crystal; symmetry; case; theory; electronic DOS in a window of about ±0.4 eV centered on the Fermi energy [states/eV per atom]
Y5Si3; P63/mcm; Na substituting for Si, 16.7% Na; hybrid DFT (HSE06); 0.600